DFT results

| Compound | Space group | Functional | Bandwidth of hyperbolic dispersion [eV] | Average interband ε₂ between 800 and 2500 nm |
|---|---|---|---|---|
| Ga2Ag2Ba3 | C2/m, No. 12 | r2SCAN meta-GGA | 0.00 | 21 |
| Ga2Pd2ScAc | P-3m1, No. 164 | r2SCAN meta-GGA | 0.00 | 37 |
| Ni8AlAs2 | Immm | r2SCAN meta-GGA | 0.00 | 50 |
| CuZr2Y | P4mm, No. 99 | r2SCAN meta-GGA | 0.00 | 49 |
| AlMn2Zr3 | P4/mmm, No. 123 | r2SCAN meta-GGA | 0.00 | 43 |
| TaTi3C2N2 | R-3m, No. 166 | r2SCAN meta-GGA | 0.00 | 11 |
| SnNi6As | P4/mmm, No. 123 | r2SCAN meta-GGA | 0.00 | 49 |
| Zn2PtLa8 | C2/m, No. 12 | r2SCAN meta-GGA | 0.00 | 54 |